At the RPBE//r²SCAN+rVV10 level, the reaction O-Mn(C5H5)* + H2O + H2O → O-Mn(OH)* + CpH + H2O (co-reactant's ligand exchange; following O-H* + MnCp2 → O-Mn(C5H5)* + CpH; the grafted Mn is bonded to one O and one OH of the surface) on α-cristobalite SiO2(101) with 4.9 single silanols per nm² (1.63 nm² cell) (remark: not checked against measurements; a second program differs on some of this step's energies; the reference surface isn't in its lowest form; the reference surface relaxed to a lower form) shows an energy of reaction between isolated reactants and isolated products of -0.08 eV, an E(adsorbed products) − E(separated reactants), before desorption of -0.52 eV and a combined desorption energy of both gas-phase products of 0.45 eV.

At the r²SCAN+rVV10 level, HCl-covered tetragonal SrTiO₃(001), SrO-terminated, at 9.9 HCl per nm², starting from the bare surface (1.21 nm² slab cell) (remark: a rebuilt layer, which a real surface needn't reach; from a provisional projection) shows a mean Cl–Sr pair ICOHP for added Cl located more than 0.6 Å below the topmost of its 3 bonded Sr of -0.85 eV and an avg. Cl-Sr ICOBI bond order (added Cl bonded to 3 Sr, ≥1 of them over 0.6 Å above it) of 0.12.

At the r²SCAN+rVV10 on rev-vdW-DF2 geometries level, an ordered monolayer of the carboxylic acid C11H5F17O2 (R-COOH → RCOO* + ½ H2, R = 1H,1H,2H,2H-perfluorodecyl) on (111) face of bare aluminum (2.42 molecules/nm², 1 per cell) (remark: not checked against measurements) shows a work function Φ of the uncoated substrate of 4.16 eV.

According to r2SCAN meta-GGA, Cd diffusion via vacancies in tungsten carbide [P6̄m2, hexagonal] (W sublattice, paired with V_W, rich limits at the elemental references or the onset of spontaneous vacancy formation, other compounds not considered) (remark: this method missed its lab check; diffusion in real samples may be far faster) has an activation energy of diffusion with equilibrium vacancies, W-rich of 9.80 eV and an activation energy of diffusion with equilibrium vacancies, C-rich of 9.34 eV.

According to r²SCAN ΔSCF on r²SCAN+rVV10 geometries, a surface O atom (bonded to O and 5 La; 3.4 Å below the adsorbate-free surface's top heavy atom) beside reacted Cl2 (split into 2 × Cl (on La)) on hydroxylated hexagonal La2O3(0001), with 10.0 OH per nm² (coverage 0.83 per nm²) (remark: its lab check passed, but had no case like this; one of several forms of this termination; the surface is metastable, as it has a lower form; the substrate's O line converged slowly; other products may be lower) has an initial-state contribution to the substrate-referenced oxygen 1s binding-energy shift of 2.50 eV.

At the r²SCAN+rVV10 with HSE06 band edges level, Au on Sb's site in stibnite Sb2S3 [Pnma] (on the 4c site with 6 S neighbours at a mean 2.84 Å, with the pure elements as reservoirs) (remark: not checked against measurements) shows a defect formation energy at mid-gap of 1.28 eV and a most stable charge state with the Fermi level at midgap of -2 e.

According to r2SCAN meta-GGA, an O atom (bonded to 3 Ga; 3.70 Å from the defect) at interstitial H (charge -1; as H on metal; nearest metals Ga at 1.6 Å, Ga at 1.8 Å, Ga at 2.8 Å, Ga at 2.8 Å and Ga at 3.0 Å) in a-Ga₂O₃ (remark: not checked against measurements; a learned potential made the glass; usually not the lowest form at this charge; includes a lasting rearrangement of the glass; without the cell's charged background, about 0.2 eV higher per unit of positive charge; with the core hole its sign may differ) has an initial-state contribution to the O 1s binding energy shift from the average over O atoms in the defect-free film of -0.33 eV and an initial-state O 1s core-level binding energy shift relative to the same atom in the defect-free structure of -0.01 eV.

At the LAK on r²SCAN geometries level, an O atom (bonded to 2 In and 1 Ga at 1.87 to 2.23 Å) in a-In–Ga–Zn–O with cation ratio In:Ga:Zn = 1:3:2 (quenched structure 8, no defects) (remark: such values missed their lab check; a learned potential made the glass) shows a nuclear quadrupole coupling constant C_Q of ¹⁷O of 5.37 MHz.

According to DFT (PBEsol), wurtzite ZnO with Cd on 25% of the cation sites ((0001) film at 0% biaxial strain, one quasi-random Zn36Cd12O48 cell, uniform polarization reversal through the layered hexagonal structure) (remark: the same calculation in r2SCAN+rVV10 missed its lab check; real films switch at far lower fields) has an intrinsic switching field from the maximum slope of the energy path, forward of 27.9 MV/cm and a homogeneous-switching coercive field from the path's steepest slope, backward of 26.8 MV/cm.

According to DD-RSH-CAM, Cd on Mo's site in 2H-MoSe2 [P63/mmc] has a nearest-neighbour distance dNN of Cd (neighbour: Se), charge -2 of 2.69 angstrom and an off-centre displacement of the Cd atom at charge -2 of 0.09 angstrom.

According to HSE06 hybrid DFT, a pair made of Hf-site Nb and Hf-site Ca (NbHf–CaHf) in m-hafnium dioxide (energetically preferred configuration in each charge state) (remark: not checked against measurements) has a (-/2-) thermodynamic transition level above the valence band edge of 4.28 eV, a pressure coefficient of ε(-1/-2) − EV of 18 meV/GPa and a pressure derivative of the (-1/-2) level depth below the conduction-band minimum of -17 meV/GPa.

Experiment gives ZnS (phase not stated) a defect level below the conduction band of 0.35 eV (for Sc, donor, on Zn site). According to DD-r²SCAN, Sc on Zn's site in zinc-blende ZnS [F-43m] (in its lowest form at each charge) (remark: not checked against measurements) has a (+/0) thermodynamic transition level above the valence band edge of 3.25 eV, a pressure coefficient of ε(+1/0) − EV of -6 meV/GPa and a pressure derivative of the (+1/0) level depth below the conduction-band minimum of 67 meV/GPa.

According to r²SCAN+rVV10, NiCp2 adsorbed on Ru(0001), with a quarter layer of O in hcp hollows (2×2) (molecularly adsorbed at 0.99 per nm²) (remark: partly dissociated, with a bond stretched by over 18%) has a closest bonding distance of adsorbate Ni to surface Ru of 2.44 angstrom, a largest Ni-C bond length change upon adsorption of 1.665 angstrom, a maximum change in C–C bond length upon adsorption of 0.067 angstrom and a largest C-H bond length change upon adsorption of 0.012 angstrom.

According to r²SCAN ΔSCF on r²SCAN+rVV10 geometries, an N atom (bonded to 2 C and Sn; N-C 1.44 to 1.45 Å, N-Sn 2.03 Å; one of 2 alike) of intact adsorbed Sn(NMe2)4 on clean (100) surface of TiN (at a coverage of 0.86/nm²) (remark: its lab check passed, but had no case like this; at best metastable, as a reacted form is lower) has an initial-state contribution to the substrate-referenced nitrogen 1s binding-energy shift of 1.15 eV.

According to LAK on r²SCAN geometries, Si₃Ge:As (P-4m2, [As] = 3.8×10²⁰ cm⁻³, 1.04% of Si sites) (chemically ordered alloy, supercell of neutral dopants, mm2 dopant site with 2 Si and 2 Ge nearest neighbors, lattice constants from undoped r2SCAN, SOC not included) (remark: not checked against measurements; another form is close in energy, and other methods may prefer it) has an EF − EC (rigid-band approximation, undoped host at the same electron concentration) of 0.268 eV and a density of states at the Fermi energy for a rigid-band model of the pristine host with equal electron density of 3.2e+21 per eV per cm³.

According to rev-vdW-DF2, Cl loss from AlCl₃* to give AlCl₂* and Cl* on the Al-terminated (110) facet of Al₃Ta already carrying 17.9 Ta adatoms per nm² (slab cell with a surface area of 1.4 nm²) (remark: this method missed its lab check on clean surfaces' barriers; no saddle, as the path falls straight to the products; a reactant or product has no intact minimum; further bonds break past the saddle) has an apparent activation energy along the proposed path, relative to the reactant in the gas phase of -4.49 eV.